compound, case, functional, result
gaseous Cu(N2)⁻, "singlet, anion of: (dinitrogen)copper", ωB97X-D3(BJ), charge on the Cu atom from Hirshfeld population analysis (HPA) -0.97 e; Hirshfeld charge on the dinitrogen ligand -0.03 e
gaseous CuCl(SMe2)⁻, "doublet, rearranged, anion of: chloro(dimethyl sulfide)copper", ωB97X-D3(BJ), charge on the Cu atom from Hirshfeld population analysis (HPA) 0.34 e; charge on the Cl atom from Hirshfeld population analysis (HPA) -0.54 e; integrated spin density on the Cu atom (Hirshfeld partitioning) 0.47; integrated spin density on the Cl atom (Hirshfeld partitioning) 0.05
gaseous CuF(dmap), name: (1-dimethylamino-2-propoxo)fluorocopper, ωB97X-D3(BJ), charge on the Cu atom from Hirshfeld population analysis (HPA) 0.62 e; charge on the F atom from Hirshfeld population analysis (HPA) -0.47 e; Hirshfeld charge on the 1-dimethylamino-2-propoxo ligand -0.15 e; integrated spin density on the Cu atom (Hirshfeld partitioning) 0.70; integrated spin density on the F atom (Hirshfeld partitioning) 0.05; Hirshfeld spin population on the 1-dimethylamino-2-propoxo ligand 0.25
gaseous CuCp(SMe2)⁺, "doublet, cation of: (cyclopentadienyl)(dimethyl sulfide)copper", ωB97X-D3(BJ), charge on the Cu atom from Hirshfeld population analysis (HPA) 0.45 e; total Hirshfeld charge of the cyclopentadienyl group 0.21 e; Hirshfeld charge on the dimethyl sulfide ligand 0.34 e; integrated spin density on the Cu atom (Hirshfeld partitioning) 0.27; Cp spin population (Hirshfeld) 0.70; Hirshfeld spin population on the dimethyl sulfide ligand 0.03
gaseous Cu(OH)⁻, "doublet, anion of: hydroxocopper", ωB97X-D3(BJ), charge on the Cu atom from Hirshfeld population analysis (HPA) -0.46 e; OH group charge (Hirshfeld) -0.54 e; integrated spin density on the Cu atom (Hirshfeld partitioning) 0.93; Hirshfeld spin population of the OH ligand 0.07
gaseous CuCp2⁻, "singlet, rearranged, anion of: bis(cyclopentadienyl)copper", ωB97X-D3(BJ), charge on the Cu atom from Hirshfeld population analysis (HPA) 0.42 e
gaseous CuCl(N2), name: chloro(dinitrogen)copper, ωB97X-D3(BJ), charge on the Cu atom from Hirshfeld population analysis (HPA) 0.36 e; charge on the Cl atom from Hirshfeld population analysis (HPA) -0.44 e; Hirshfeld charge on the dinitrogen ligand 0.07 e
gaseous CuCl(OH2)⁺, "doublet, cation of: aquachlorocopper", ωB97X-D3(BJ), charge on the Cu atom from Hirshfeld population analysis (HPA) 0.67 e; charge on the Cl atom from Hirshfeld population analysis (HPA) 0.05 e; Hirshfeld charge on the aqua ligand 0.29 e; integrated spin density on the Cu atom (Hirshfeld partitioning) 0.39; integrated spin density on the Cl atom (Hirshfeld partitioning) 0.59; Hirshfeld spin population on the aqua ligand 0.02
gaseous CuO2⁻, "triplet, anion of: copper dioxide", ωB97X-D3(BJ), charge on the Cu atom from Hirshfeld population analysis (HPA) 0.17 e; charge on each oxygen atom by Hirshfeld partitioning -0.58 e; integrated spin density on the Cu atom (Hirshfeld partitioning) 0.34; per-atom O Hirshfeld spin population 0.83
gaseous Cu(nacnac)(PH3), "name: (N,N'-dimethyl-2,4-pentanediiminato)(phosphine)copper", ωB97X-D3(BJ), "charge on the Cu atom from Hirshfeld population analysis (HPA) 0.31 e; Hirshfeld charge on the N,N'-dimethyl-2,4-pentanediiminato ligand -0.38 e; sum of Hirshfeld atomic charges over the phosphine ligand 0.07 e"
gaseous Cu(OMe)2, name: dimethoxocopper, ωB97X-D3(BJ), charge on the Cu atom from Hirshfeld population analysis (HPA) 0.59 e; charge on each OCH3 ligand (Hirshfeld) -0.29 e; integrated spin density on the Cu atom (Hirshfeld partitioning) 0.48; Hirshfeld spin population per methoxide ligand 0.26
gaseous CuCl(NH2), name: amidochlorocopper, ωB97X-D3(BJ), charge on the Cu atom from Hirshfeld population analysis (HPA) 0.45 e; charge on the Cl atom from Hirshfeld population analysis (HPA) -0.42 e; Hirshfeld fragment charge of the amide (NH2) ligand -0.04 e; integrated spin density on the Cu atom (Hirshfeld partitioning) 0.39; integrated spin density on the Cl atom (Hirshfeld partitioning) 0.06; Hirshfeld Nα − Nβ for the amido ligand 0.56
gaseous Cu(OiPr), name: isopropoxocopper, ωB97X-D3(BJ), charge on the Cu atom from Hirshfeld population analysis (HPA) 0.43 e; Hirshfeld charge of the isopropoxy group -0.44 e
gaseous CuCp(NMe3)⁺, "doublet, cation of: (cyclopentadienyl)(trimethylamine)copper", ωB97X-D3(BJ), charge on the Cu atom from Hirshfeld population analysis (HPA) 0.45 e; total Hirshfeld charge of the cyclopentadienyl group 0.23 e; Hirshfeld charge on the trimethylamine ligand 0.33 e; integrated spin density on the Cu atom (Hirshfeld partitioning) 0.16; Cp spin population (Hirshfeld) 0.83; Hirshfeld spin population on the trimethylamine ligand 0.01